According to r2SCAN meta-GGA, a complex of an yttrium substitutional on aluminum and an oxygen self-interstitial (Y_Al–Oᵢ) in corundum (aluminium oxide) (charge 0, C1 symmetry, local vibrational mode: the highest of 2, mainly a stretch of O-O) (remark: its lab check passed, but had no case like this) has a harmonic frequency of 1109 cm⁻¹, a ¹⁸O-labelled mode wavenumber in the harmonic approximation (label replacing the ¹⁶O of the defect) of 1075 cm⁻¹ and an ω_harm (¹⁶O → ¹⁸O at an O 1.42 Å from the defect O) of 1084 cm⁻¹.
According to r2SCAN+rVV10, the band of the antisymmetric Hf-O stretch of O bonded to C and Hf (one mode per cell) at the reacting site after the step O-Hf(OMe)3* → O-HfH(OMe)2* + H2C=O (earlier: Hf(OMe)4 monomer binds at O-H and loses OMe as MeOH) on α-cristobalite SiO2(101) with 4.9 single silanols per nm² (1.6 nm² cell) (remark: such values missed their lab check in r2SCAN+rVV10; the product may have lower forms; less sure, as it couples to atoms that were held) has a harmonic vibrational frequency of 470 cm⁻¹ and a ν̃_harm with H replaced by ²H of 463 cm⁻¹.